{"compound": "CHf₂N(11-20) slab", "space_group": "#166", "system": "4.8 Å thick layer", "method": "PBEsol", "mean distance to the nearest neighbour [Å]": 2.213, "distance between the film's outermost nuclei [Å]": 3.295, "shortest distance between two atoms [Å]": 2.195}
{"compound": "Rh (metallic rhodium)", "system": "(111)-oriented film, thickness ~11 Å, Pd replacing the outermost Rh atoms", "method": "PBEsol", "mean distance to the nearest neighbour [Å]": 2.651, "height between the outermost atoms [Å]": 8.744, "distance from a replaced site to the nearest atom of the rest of the film [Å]": 2.725}
{"compound": "CuLaSb₂(100) slab", "space_group": "#129", "system": "8.7 Å thick layer", "method": "PBEsol", "mean distance to the nearest neighbour [Å]": 2.764, "distance between the film's outermost nuclei [Å]": 6.893, "shortest distance between two atoms [Å]": 2.534}
{"compound": "Cl₆Rb₂Sb", "system": "(111)-oriented film, thickness ~12 Å, K replacing the outermost Rb atoms", "method": "PBEsol", "mean distance to the nearest neighbour [Å]": 2.705, "height between the outermost atoms [Å]": 8.677, "distance from a replaced site to the nearest atom of the rest of the film [Å]": 3.205}
{"compound": "TiSi (titanium monosilicide)", "space_group": "#65", "system": "(100)-oriented surface, 7.3 Å thick layer", "method": "PBEsol", "mean distance to the nearest neighbour [Å]": 2.622, "distance between the film's outermost nuclei [Å]": 5.491, "shortest distance between two atoms [Å]": 2.591}
{"compound": "α-quartz-type beryllium fluoride(0001) slab", "system": "8.8 Å thick layer", "method": "r2SCAN", "remark": "doubtful", "mean distance to the nearest neighbour [Å]": 1.499, "shortest distance between two atoms [Å]": 1.401}
{"compound": "Ta2WN3", "space_group": "P-62m", "system": "(10-10) surface, 4.5 Å film", "method": "PBEsol", "mean distance to the nearest neighbour [Å]": 1.986, "distance between the film's outermost nuclei [Å]": 3.322, "shortest distance between two atoms [Å]": 1.963}
{"compound": "Co3Pd2", "space_group": "C2/m", "system": "(001) surface, 8.2 Å film", "method": "PBEsol", "mean distance to the nearest neighbour [Å]": 2.442, "distance between the film's outermost nuclei [Å]": 7.268, "shortest distance between two atoms [Å]": 2.391}
{"compound": "Ge (germanium)", "space_group": "#194", "system": "(0001)-oriented surface, 12.4 Å thick layer", "method": "PBEsol", "mean distance to the nearest neighbour [Å]": 2.849, "distance between the film's outermost nuclei [Å]": 9.425, "shortest distance between two atoms [Å]": 2.823}
{"compound": "CuGaSSe", "space_group": "P3m1", "system": "(11-20) surface, 5.9 Å film", "method": "PBE", "mean distance to the nearest neighbour [Å]": 2.326, "distance between the film's outermost nuclei [Å]": 4.636, "shortest distance between two atoms [Å]": 2.261}
{"compound": "NbW₂(001) slab", "space_group": "#139", "system": "9.7 Å thick layer", "method": "PBE", "mean distance to the nearest neighbour [Å]": 2.700, "distance between the film's outermost nuclei [Å]": 7.709, "shortest distance between two atoms [Å]": 2.678}
{"compound": "AlGa₃In₂N₆(10-10) slab", "space_group": "#157", "system": "4.9 Å thick layer", "method": "PBEsol", "mean distance to the nearest neighbour [Å]": 1.911, "distance between the film's outermost nuclei [Å]": 3.266, "shortest distance between two atoms [Å]": 1.847}
{"compound": "AlSb (aluminum antimonide)", "space_group": "#119", "system": "(100)-oriented surface, 8.2 Å thick layer", "method": "PBE", "mean distance to the nearest neighbour [Å]": 2.819, "distance between the film's outermost nuclei [Å]": 5.689, "shortest distance between two atoms [Å]": 2.796}
{"compound": "WC-type zirconium monosulfide(11-20) slab", "space_group": "#187", "system": "6.9 Å thick layer", "method": "PBE", "mean distance to the nearest neighbour [Å]": 2.580, "distance between the film's outermost nuclei [Å]": 5.325, "shortest distance between two atoms [Å]": 2.556}
{"compound": "Al₄TiW(010) slab", "space_group": "#38", "system": "5.7 Å thick layer", "method": "PBEsol", "mean distance to the nearest neighbour [Å]": 2.680, "distance between the film's outermost nuclei [Å]": 4.121, "shortest distance between two atoms [Å]": 2.565}
{"compound": "cubic scandium mononitride(110) slab", "system": "11.1 Å thick layer", "method": "PBEsol", "mean distance to the nearest neighbour [Å]": 2.153, "distance between the film's outermost nuclei [Å]": 9.275, "shortest distance between two atoms [Å]": 2.099}
{"compound": "B2 OsZr(110) slab", "system": "11.6 Å thick layer", "method": "PBE", "mean distance to the nearest neighbour [Å]": 2.781, "distance between the film's outermost nuclei [Å]": 9.363, "shortest distance between two atoms [Å]": 2.687}
{"compound": "CGeSi₂(100) slab", "space_group": "#115", "system": "15.6 Å thick layer", "method": "PBEsol", "mean distance to the nearest neighbour [Å]": 2.056, "distance between the film's outermost nuclei [Å]": 15.54, "shortest distance between two atoms [Å]": 1.828}
{"compound": "ZrVS2Se2", "space_group": "Pm", "system": "sheet, 2 layers", "method": "PBE+D3(BJ)", "mean distance to the nearest neighbour [Å]": 2.459, "height between the outermost atoms [Å]": 8.949, "mean spacing of the layers [Å]": 5.809}
{"compound": "IrPd", "space_group": "P4/mmm", "system": "(110) surface, 3.9 Å film", "method": "PBE", "mean distance to the nearest neighbour [Å]": 2.581, "distance between the film's outermost nuclei [Å]": 2.100, "shortest distance between two atoms [Å]": 2.483}
{"compound": "AlInPSb(11-20) slab", "space_group": "#156", "system": "8.5 Å thick layer", "method": "PBE", "mean distance to the nearest neighbour [Å]": 2.513, "distance between the film's outermost nuclei [Å]": 7.712, "shortest distance between two atoms [Å]": 2.352}
{"compound": "MoNb₂S₈W", "space_group": "#8", "system": "freestanding sheet, 2-layer stack", "method": "PBE+D3(BJ)", "mean distance to the nearest neighbour [Å]": 2.418, "height between the outermost atoms [Å]": 9.056, "mean spacing of the layers [Å]": 5.901}
{"compound": "ordered Hf₀.₅Zr₀.₅O₂(010) slab", "space_group": "#65", "system": "10.4 Å thick layer", "method": "PBE", "mean distance to the nearest neighbour [Å]": 2.037, "distance between the film's outermost nuclei [Å]": 9.528, "shortest distance between two atoms [Å]": 1.987}
{"compound": "ordered Cd₀.₅Zn₀.₅Te(110) slab", "space_group": "#122", "system": "4.5 Å thick layer", "method": "PBEsol", "mean distance to the nearest neighbour [Å]": 2.616, "distance between the film's outermost nuclei [Å]": 2.960, "shortest distance between two atoms [Å]": 2.562}
{"compound": "ordered GaP₀.₅As₀.₅(11-20) slab", "space_group": "#156", "system": "7.8 Å thick layer", "method": "PBEsol", "mean distance to the nearest neighbour [Å]": 2.348, "distance between the film's outermost nuclei [Å]": 6.489, "shortest distance between two atoms [Å]": 2.300}
{"compound": "Se₂SnZn", "space_group": "#160", "system": "freestanding sheet, 2-layer stack", "method": "PBE+D3(BJ)", "mean distance to the nearest neighbour [Å]": 2.563, "height between the outermost atoms [Å]": 12.71, "mean spacing of the layers [Å]": 7.844}
{"compound": "L12 Co₃Nb(111) slab", "space_group": "#221", "system": "8.3 Å thick layer", "method": "PBEsol", "mean distance to the nearest neighbour [Å]": 2.472, "distance between the film's outermost nuclei [Å]": 6.138, "shortest distance between two atoms [Å]": 2.456}
{"compound": "TiS₂ (titanium(IV) sulfide)", "space_group": "#122", "system": "(110)-oriented surface, 5.7 Å thick layer", "method": "PBEsol", "remark": "doubtful: the cells may differ in a second way, such as a distortion that only some of them made, so their differences needn't come from the stated change", "mean distance to the nearest neighbour [Å]": 2.282, "distance between the film's outermost nuclei [Å]": 3.166, "shortest distance between two atoms [Å]": 2.279}
{"compound": "AlSi₂Y₂(100) slab", "space_group": "#71", "system": "8.1 Å thick layer", "method": "PBEsol", "mean distance to the nearest neighbour [Å]": 2.653, "distance between the film's outermost nuclei [Å]": 6.241, "shortest distance between two atoms [Å]": 2.404}
{"compound": "HfSi₆Ta₂(001) slab", "space_group": "#21", "system": "13.3 Å thick layer", "method": "r2SCAN", "mean distance to the nearest neighbour [Å]": 2.577, "distance between the film's outermost nuclei [Å]": 11.23, "shortest distance between two atoms [Å]": 2.550}
{"compound": "AlInNSb(11-20) slab", "space_group": "#160", "system": "3.9 Å thick layer", "method": "PBE", "mean distance to the nearest neighbour [Å]": 2.087, "distance between the film's outermost nuclei [Å]": 3.217, "shortest distance between two atoms [Å]": 1.804}
{"compound": "TaW3", "space_group": "Cmmm", "system": "(010) surface, 6.8 Å film", "method": "PBEsol", "mean distance to the nearest neighbour [Å]": 2.709, "distance between the film's outermost nuclei [Å]": 4.652, "shortest distance between two atoms [Å]": 2.679}